{"compound": "TlCO₂H (0 0 1)", "space_group": "Pnna, no. 52", "system": "8.7 Å film", "method": "GAM", "theoretical VBM–CBM gap [eV]": 3.00}
{"compound": "Zn₃Mg₂SSe₄", "space_group": "R3m, no. 160", "system": "cadmium replacing magnesium (site 2 of 2), 1 in 8", "method": "DFT-r2SCAN", "substitution energy E_sub [eV]": 1.48}
{"compound": "Al₄PdSi (1 1 0)", "space_group": "I4₁/amd, no. 141", "system": "8.4 Å film", "method": "r2SCAN+SOC", "density of states within about 0.2 eV of the Fermi energy [states/eV per atom]": 0.331}
{"compound": "Ir₂LaGeSi (1 0 0)", "space_group": "I4mm, no. 107", "system": "12.4 Å film", "method": "DFT-PBEsol", "workfunction [eV]": 4.22}
{"compound": "TaHfC₂", "space_group": "P3m1, no. 156", "system": "zirconium replacing hafnium (site 1 of 3), 1 in 9", "method": "mBEEF", "remark": "doubtful: it includes the strain energy of another functional's geometry", "substitution energy E_sub [eV]": 0.20}
{"compound": "ruthenium dinitride (1 0 0)", "space_group": "Pnnm, no. 58", "system": "4.1 Å film", "method": "DFT-HSE06", "density of states within about 0.2 eV of the Fermi energy [states/eV per atom]": 0.325}
{"compound": "AgNiPt₂", "space_group": "R-3m, no. 166", "method": "BEEF-vdW", "remark": "doubtful: it includes the strain energy of another functional's geometry", "formation energy [eV/atom]": -0.01}
{"compound": "Sc2HfZr3Al6", "space_group": "Imm2", "method": "PET-OMAD-S (machine-learned potential)", "formation energy [eV/atom]": -0.44}
{"compound": "Sr2InSn", "space_group": "Fm-3m", "method": "DFT-HSE06", "theoretical VBM–CBM gap [eV]": 0.00}
{"compound": "AuMn₃Ta₂", "space_group": "P6₃/mmc, no. 194", "method": "DFT-r2SCAN", "remark": "doubtful: a missing or small moment may come from starting with too little spin, or none", "formation energy [eV/atom]": 0.11}
{"compound": "Al₄MgO₇", "space_group": "C2/c, no. 15", "system": "neutral aluminum self-interstitial, 48-atom cell", "method": "TM", "total magnetic moment per cell [μ_B]": 1, "largest atomic spin magnetic moment [μ_B]": 0.127}
{"compound": "ZnCdSi2As4", "space_group": "I-4", "method": "LMBJ", "direction-averaged hole mass m_h (harmonic mean) [m₀]": 0.273}
{"compound": "Be₁₃AsTe₁₂", "space_group": "P-1, no. 2", "system": "middle pair", "method": "rVV10", "remark": "doubtful", "pair interaction energy E_int (negative values indicate attraction) [eV]": 0.021}
{"compound": "Ta4FeRh", "space_group": "P4/mcc", "method": "OFR2", "density of states within about 0.4 eV of the Fermi energy [states/eV per atom]": 0.946}
{"compound": "RhV₃Nb₂", "space_group": "P6₃/mmc, no. 194", "method": "DFT-PBEsol", "elastic stiffness constant C33 [GPa]": 351.6, "elastic stiffness constant C44 [GPa]": 79.54, "Hill-averaged Poisson ratio": 0.333}
{"compound": "Sc₃Te₄", "space_group": "Cmmm, no. 65", "system": "neutral scandium vacancy (site 2 of 2), 28-atom cell, Sc-rich", "method": "DFT-HSE06", "remark": "doubtful: it includes the strain energy of another functional's geometry", "ΔE_f [eV]": 1.22}
{"compound": "germanium(II) selenide", "system": "aluminum replacing germanium in a sheet, 6.25% Al", "method": "DFT-HSE06", "remark": "doubtful", "EA [eV]": 3.32}
{"compound": "Cr₂CaB₆", "space_group": "Immm, no. 71", "system": "cobalt replacing chromium, 1 in 6", "method": "MS1", "remark": "doubtful: the average over energy may be far from the value at the Fermi level itself, and can even change the other way", "density of states within about 0.4 eV of the Fermi energy [states/eV per atom]": 0.400}
{"compound": "Al₂CoRu", "space_group": "P4mm, no. 99", "method": "DFT-r2SCAN", "density of states within about 0.4 eV of the Fermi energy [states/eV per atom]": 0.520}
{"compound": "L12-ordered PtFe₃", "system": "zinc replacing platinum, 1 in 8", "method": "HSE12s", "density of states within about 0.4 eV of the Fermi energy [states/eV per atom]": 0.351, "spin polarization ratio near the Fermi energy [%]": -35.72, "total magnetic moment per cell [μ_B]": 78.53, "largest atomic spin magnetic moment [μ_B]": 3.384}
{"compound": "Co₂MnTa (1 1 0)", "space_group": "Fm-3m, no. 225", "system": "4.2 Å film", "method": "MACE-MPA-0 (machine-learned potential)", "surface energy [J/m2]": 2.03}
{"compound": "PdTl2", "space_group": "I4/mcm", "system": "(101) surface, 6.5 Å film", "method": "r2SCAN+SOC", "remark": "doubtful: it includes the strain energy of another functional's geometry", "surface energy [J/m2]": 0.54}
{"compound": "VCa₂O₄", "system": "slab cut parallel to the (010) plane, about 14 Å thick (on the ordered crystal's own axes), with Sr for the outermost Ca", "method": "HSE12s", "net magnetic moment μ [μB per atom]": 0.14}
{"compound": "Ga₂CuRh₂MnTi₂", "space_group": "P-4m2, no. 115", "system": "neutral manganese antisite on the rhodium site (8-fold site), 32-atom cell, from the pure elements", "method": "DFT-r2SCAN", "ΔE_f [eV]": 1.65}
{"compound": "Nb₃CaBa₄O₁₂", "space_group": "Im-3m, no. 229", "system": "tantalum replacing niobium, 1 in 6", "method": "DFT-r2SCAN", "cell parameter a [Å]": 8.333, "average nearest-neighbor distance at the 6-coordinate dopant site [Å]": 2.015, "relative change in volume per atom [%]": 0.064}
{"compound": "NiNbSi", "space_group": "Imma, no. 74", "system": "neutral niobium vacancy, 36-atom cell, from the pure elements", "method": "DFT-HSE06", "remark": "doubtful: it includes the strain energy of another functional's geometry", "ΔE_f [eV]": 3.20}
{"compound": "Ag₂BaBSe₄ (1 0 0)", "space_group": "I-42m, no. 121", "system": "6.8 Å film", "method": "DFT-PBEsol", "density of states within about 0.2 eV of the Fermi energy [states/eV per atom]": 0.452}
{"compound": "PtAu5Zn2", "space_group": "R-3m", "system": "far pair", "method": "MACE-MPA-0 (machine-learned potential)", "pair interaction energy E_int (negative values indicate attraction) [eV]": -0.022}
{"compound": "BaFeNiP2", "space_group": "C2", "system": "neutral Ni vacancy, 30-atom cell", "method": "DFT-r2SCAN", "average outward displacement of the defect's nearest neighbors [Å]": 0.002, "largest displacement magnitude among host-lattice atoms [Å]": 0.034}
{"compound": "Nb₅Se₄", "space_group": "I4/m, no. 87", "system": "sulfur replacing selenium, 1 in 12", "method": "r2SCAN+SOC", "density of states within about 0.4 eV of the Fermi energy [states/eV per atom]": 0.524}
{"compound": "B31 nickel monosilicide (0 0 1)", "system": "11.0 Å film", "method": "HSEsol", "remark": "doubtful: it includes the strain energy of another functional's geometry", "surface energy [J/m2]": 2.21}
{"compound": "alpha-lithium nitridovanadate", "system": "neutral nitrogen antisite on the lithium site (next to 4 Li, 4 N and 2 V), 48-atom cell, from the pure elements", "method": "DFT-r2SCAN", "ΔE_f [eV]": 3.50}